First-principles data

Formula  System  Functional  Remark  Result
α-cristobalite SiO2(101) slab bearing 4.9 single silanols (≡Si-OH) per square nanometer of surface  band of the torsion of CH3 bonded to N (mixed with the skeletal bend at Hf bonded to three N and O; skeletal bend at N bonded to two C and Hf; one mode per cell) at the reacting site after the step Al-O-H* + Hf(NMe2)4 → Al-O-Hf(NMe2)3* + HNMe2 (earlier: AlMe3 monomer binds at O-H and loses Me as CH4, then H2O replaces the grafted group's Me with OH, releasing CH4 (twice)), lateral cell size 1.6 nm²  r2SCAN+rVV10  such values missed their lab check in r2SCAN+rVV10; the product may have lower forms; less sure, as it couples to atoms that were held  vibrational frequency in the harmonic approximation 305 cm⁻¹; harmonic wavenumber after deuteration (H → D) 266 cm⁻¹
bare Ru(0001)  band of the antisymmetric Ru-N stretch of NH2 bonded to two Ru (one mode per cell) at the reacting site before the step NH2* → NH* + H* (earlier: NH2 is adsorbed alone), 1.0 nm² cell  rev-vdW-DF2  such values missed their lab check in r2SCAN+rVV10  vibrational frequency in the harmonic approximation 330 cm⁻¹
amorphous InGaZnO4 with 6.9 OH per nm²  band of the antisymmetric deformation of CH3 bonded to Si (4 modes per cell) at the reacting site before the step O-H* + O-SiMe2(NMe2)* → (O)2SiMe2* + HNMe2 (earlier: SiMe2(NMe2)2 binds at O-H and loses NMe2 as HNMe2), 1.2 nm² cell  rev-vdW-DF2  such values missed their lab check in r2SCAN+rVV10; one small patch, and a learned potential made the glass  harmonic freq. (intensity-weighted avg.) 1401 cm⁻¹